Computed values

1. α-cristobalite SiO2(101) with 4.9 single silanols per nm², Hf atom (in Cl2HHfSe; bonded to 2 Cl and Se, and to 2 O of the surface) of the adsorbed product of the step O-HfCl3* + H2Se → O-HfCl2(SeH)* + HCl (earlier: HfCl4 binds at O-H and loses Cl as HCl), coverage 0.61 per nm²: HSE06 ΔSCF on r2SCAN+rVV10 geometries (remark: not checked against measurements; the product may have lower forms; less sure for a transition metal in a compound) ΔE_B(Hf 4f7/2) relative to Hf bound to 4 Cl in HfCl4(g) -1.33 eV
2. (-111)-oriented monoclinic HfO2 after surface hydroxylation (2.3 × 10¹⁴ terminal and 2.3 × 10¹⁴ bridging OH groups/cm²), surface Hf atom (bonded to 6 O, and to N of the adsorbate; 1.5 Å below the adsorbate-free surface's top heavy atom) beside intact adsorbed SiH(NMe2)3, coverage 0.76 × 10¹⁴ cm⁻²: PBEsol ΔSCF on r2SCAN+rVV10 geometries (remark: its lab check passed, but had no case like this; less sure for a transition metal in a compound) Hf 4f7/2 binding energy shift relative to the substrate peak 0.17 eV